Q: What does optB88-vdW//rev-vdW-DF2 give for Si3H8* → SiH3SiH2SiH2* + H* on O-precovered, Si-terminated Mo3Si(110) (17.0 O/nm²) (slab cell with a surface area of 1.35 nm²) (remark: the same calculation in rev-vdW-DF2 missed its lab check on clean surfaces' barriers; the surface itself rearranges; the layer rearranges into a lower form than its reference; an adsorbed state may be short-lived; it may split as it lands; the layer has a lower arrangement that the search missed; counts from the reactant's rearranged layer; the top may be too high, as its layer is in a higher form than the reactant's; the search may have missed a lower arrangement of the layer; may include a further rebuilding of the surface; a lower path, on which other bonds change too, may exist)?
A: The activation barrier from the adsorbed reactant is 1.23 eV.

Task: estimate the r²SCAN result for a Ga atom (bonded to 4 O; 3.47 Å from the defect) at an O vacancy (charge 0; the missing O was bonded to 3 Ga; nearest metals Ga at 1.5 Å, Ga at 1.7 Å, Ga at 2.5 Å, Ga at 3.3 Å and Ga at 3.5 Å) in amorphous oxide with a metal composition of In:Ga:Zn = 1:4:1 (remark: such values missed their lab check; a learned potential made the glass).
Answer: quadrupole coupling C_Q of ⁷¹Ga 13.1 MHz and field-gradient asymmetry η 0.40

Q: What does rev-vdW-DF2//r2SCAN+rVV10 give for the etch step Br2(g) → Br (on 1 As) + Br (on 1 In) (Br2 breaking its Br-Br bond) on uncovered InAs (110) crystal face (A_cell = 1.57 nm²) (remark: not checked against measurements; a barrierless path may exist; the saddle may be that of another motion)?
A: The activation barrier (from the adsorbed state) is 0.03 eV, the transition-state energy (relative to the separated reactants) is -0.92 eV and the reverse barrier is 1.39 eV.

Task: estimate the r²SCAN result for an O atom (bonded to 1 In and 2 Ga; 2.64 Å from the defect) at an O vacancy with one H 3.2 Å away (charge -1; as H on metal; the missing O was bonded to 3 Ga; the metals nearest to the vacant site are Ga at 1.6 Å, In at 1.8 Å, Ga at 2.1 Å, Ga at 3.1 Å and Ga at 3.4 Å) in amorphous indium gallium oxide with an atomic In:Ga ratio of 1:5 (remark: such values missed their lab check; a learned potential made the glass; metals trap two of the electrons, and in HSE06 such forms are almost never as stable as charge +1; the sign means little, as η is near 1).
Answer: quadrupole coupling C_Q of ¹⁷O -5.37 MHz and field-gradient asymmetry η 0.94

Q: What does r2SCAN+rVV10 give for the ligand transfer O* + BBr3 → O-BBr2* + Br*, which hands Br to a top Ti atom (originally bonded to 5 O) on bare rutile TiO2(110) (1.15 nm² cell) (remark: sensitive to the slab's thickness)?
A: The Br-Ti distance at the transition state (a bond that the reaction forms) is 2.90 Å, the B-O distance at the transition state (a bond that the reaction forms) is 2.30 Å, the B-Br distance at the transition state (a bond that the reaction breaks) is 1.99 Å and the lower bound on the transition state's imaginary frequency is 173 cm-1.

Task: estimate the ωB97M-V/SMD//B3LYP-D4 result for H3PO4-promoted Si–N hydrolysis of the silicon nitride model cluster Si(NH2)2F-N(SiH3)2 in water (3 added explicit waters, c(etchant) = 1 mol/L, along the associative path) (remark: this method missed its lab check; probably overstates the barrier, as another protonated group would leave first; counts from a minimum that may not be reached; ωB97M-V's Si-N barriers are far below those from measured etch rates).
Answer: Gibbs energy barrier at 25 °C (largest rise from the reactants or any minimum reached first, even off the path) 39.0 kJ/mol and log10 of the Eyring rate per bond in s⁻¹ (25 °C, 1 mol/L of etchant) 6.0

Task: estimate the G0W0@ωB97X-D3(BJ)//ωB97X-D3(BJ) result for gaseous SnH(NMe2) (name: (dimethylamido)hydridotin) (remark: not checked against measurements).
Answer: binding energy of occupied level 2 (counted from the highest, with levels of like energy grouped) 8.6 eV, binding energy of occupied level 3 (counted from the highest, with levels of like energy grouped) 11.2 eV, binding energy of occupied level 4 (counted from the highest, with levels of like energy grouped) 13.1 eV, binding energy of occupied level 5 (counted from the highest, with levels of like energy grouped) 13.8 eV, binding energy of occupied level 6 (counted from the highest, with levels of like energy grouped) 14.1 eV and binding energy of occupied level 7 (counted from the highest, with levels of like energy grouped) 15.1 eV

Q: What does RPBE//r2SCAN+rVV10 give for the etch step *PH + HCl(g) → Cl (on 1 In) + *PH-H (HCl splitting its H-Cl bond; once the site has reacted with 1 HCl) on bare InP(110) (1.47 nm² cell) (remark: not checked against measurements)?
A: The adsorption energy before reaction (negative if bound) is -0.32 eV and the reaction energy (from the separated reactants to the product) is -0.11 eV.

Task: estimate the r2SCAN+rVV10//rev-vdW-DF2 result for the reaction Co(CO)2(NO)* → Co(CO)(NO)* + CO* on Co/Si-terminated CoSi2(110) (remark: the same calculation in rev-vdW-DF2 missed its lab check; the saddle has no imaginary mode on a rigid slab).
Answer: activation barrier from the adsorbed reactant 0.02 eV

Task: estimate the DD-PBE0 on HSE06 geometries result for a nearest-neighbor V_{In}–Zr_{In} pair in cubic In2O3 (charge -1, spin 1/2, on the In site with 6 O at a mean 2.18 Å and the In site with 6 O at a mean 2.19 Å, about C1 symmetry, nucleus: O with 3 In at 2.16 to 2.30 Å, with the most spin) (remark: this charge is never the stable one).
Answer: isotropic ¹⁷O hyperfine coupling a -42.8 MHz, axial ¹⁷O hyperfine coupling b (A∥ = a + 2b) -128 MHz, quadrupole coupling eQVzz/h of ¹⁷O -14.1 MHz and net spin on the atom (in its Voronoi cell) 0.883 electrons

Q: What does r2SCAN+rVV10//rev-vdW-DF2 give for RuO(CH2CHCHCH2) adsorbed on O-precovered Ru(10-15) with 8.9 O atoms per nm² (slab cell with a surface area of 1.35 nm²) (remark: the same calculation in rev-vdW-DF2 missed its lab check on clean surfaces; the layer rearranges into a higher form than its reference, and a lower one may exist; the search may have missed a lower arrangement of the layer)?
A: The formation energy (against Ru(s), CH4(g), H2O(g) and H2(g)) is 4.45 eV.

Task: estimate the optB88-vdW//rev-vdW-DF2 result for the dissociation of adsorbed HCOOH into adsorbed COOH and H on CO-precovered Rh(211) (9.4 CO per nm²) (slab cell with a surface area of 1.07 nm²) (remark: not checked against measurements; the layer rearranges into a higher form than its reference, and a lower one may exist).
Answer: reaction energy (each species adsorbed separately) 0.31 eV